Within r²SCAN on r²SCAN+rVV10 geometries, an unsupported w-AlN(10-10) film (P6_3mc, 6 cation layers) (2×1 cell, with 2 H2O taken up on each face per 31 Å² cell) (remark: not checked against measurements) is found to have a total energy minus the energies of bulk wurtzite (B4, P63mc) and isolated H2O at 0 K of -158.0 meV per cation.
an unsupported w-GaN(10-10) film (P6_3mc, 6 cation layers) (2×1 cell, with 5 H2O taken up on each face per 33 Å² cell) was studied in one-shot HSE06 on r²SCAN+rVV10 orbitals and geometries (remark: not checked against measurements), where its total energy minus the energies of bulk wurtzite (B4, P63mc) and isolated H2O at 0 K equals -216.2 meV per cation.